Calculated properties

DFT (r2SCAN) gives Mg3Be3Se5Te (P3m1, #156) a Debye temperature from elastic wave velocities of 303.3 K.
hybrid DFT (HSE06) predicts that Sr4Zn3Ga (Pmm2, #25) has a Debye temperature from elastic wave velocities of 192.9 K.
DFT (r2SCAN) gives Ti2ScN (R-3m, #166) a Debye temperature from elastic wave velocities of 509.1 K.
MACE-MPA-0+D3(BJ) (machine-learned potential) predicts that Al6NP3As2 (Pm) has a Debye temperature from elastic wave velocities of 433.5 K.
PET-OMAD-S (machine-learned potential) predicts that InAl3N2P2 (Cmm2) has a Debye temperature from elastic wave velocities of 495.0 K.
DFT (PBEsol) predicts that In5BAs6 (Pm, #6) has a Debye temperature from elastic wave velocities of 193.4 K.
DFT (PBEsol) gives Ti2MnIr2CoAl2 (P-4m2, #115) a Debye temperature from elastic wave velocities of 475.8 K.
DFT (r2SCAN) predicts that La3Al2In4 (C2/m, #12) has a Debye temperature from elastic wave velocities of 257.1 K.
WC predicts that ordered Sn0.625Si0.375 (P-4m2, #115) has a Debye temperature from elastic wave velocities of 246.3 K.
hybrid DFT (HSE06) predicts that ordered Rb0.25K0.75I (Cmmm, #65) (same cell size and shape as RbTl3I4) has a Debye temperature from elastic wave velocities of 125.3 K.
DFT (r2SCAN) predicts that Rb2SCl4Br2 (I4/mmm, #139) has a Debye temperature from elastic wave velocities of 176.2 K.
r²SCAN+rVV10 gives TaB2 (tantalum diboride) (P6/mmm, #191) (same cell size and shape as CrB2) a Debye temperature from elastic wave velocities of 815.7 K.
hybrid DFT (HSE06) predicts that PNO (Cc) has a Debye temperature from elastic wave velocities of 656.7 K.
DFT (PBEsol) gives Li4Pb2S5O (Cm, #8) a Debye temperature from elastic wave velocities of 181.9 K.
SevenNet-0 (machine-learned potential) predicts that AgGaSO (P1, #1) (P1 ordering, 60% unlike pairs) has a Debye temperature from elastic wave velocities of 219.6 K.
AM05 gives Pb2BO3Br (P321) a Debye temperature from elastic wave velocities of 172.5 K.
DFT (PBEsol) gives TaPt3 (Pmmn) a Debye temperature from elastic wave velocities of 300.4 K.
DFT (r2SCAN) gives In6AsSb5 (Pmm2, #25) a Debye temperature from elastic wave velocities of 206.5 K.
DFT (r2SCAN) gives Cd3STe2 (Imm2, #44) a Debye temperature from elastic wave velocities of 176.2 K.
DFT (PBEsol) gives Sc2SbS (R-3m, #166) a Debye temperature from elastic wave velocities of 385.4 K.
DFT (PBEsol) predicts that Ru2Sn3Pb (Fmm2) has a Debye temperature from elastic wave velocities of 296.8 K.
hybrid DFT (HSE06) predicts that YSc2Si4 (Immm, #71) has a Debye temperature from elastic wave velocities of 530.0 K.
hybrid DFT (HSE06) gives NbVB6 (Cm, #8) a Debye temperature from elastic wave velocities of 1116 K.
DFT (PBEsol) gives Li2MgSnTe4 (I-4, #82) a Debye temperature from elastic wave velocities of 150.6 K.
DFT (r2SCAN) gives Ba2SrPbS4 (P2/m, #10) a Debye temperature from elastic wave velocities of 257.0 K.
DFT (PBEsol) predicts that ScRu2BP (Cmcm, #63) (same cell size and shape as YRu2BP) has a Debye temperature from elastic wave velocities of 399.4 K.
AM05 gives KBaSb (P-62m, #189) a Debye temperature from elastic wave velocities of 174.8 K.
hybrid DFT (HSE06) predicts that Ba5Hg (C2/m, #12) has a Debye temperature from elastic wave velocities of 109.6 K.
DFT (PBEsol) predicts that Ta2CuCo3Ni2 (Cmmm, #65) has a Debye temperature from elastic wave velocities of 450.1 K.
SOGGA gives BeCdSe2 (I-42d, #122) a Debye temperature from elastic wave velocities of 275.7 K.
DFT (PBEsol) predicts that Ir2Pb5 (C2/c, #15) has a Debye temperature from elastic wave velocities of 150.8 K.
DFT (r2SCAN) gives Hg2SnSiP4 (I-4, #82) a Debye temperature from elastic wave velocities of 291.4 K.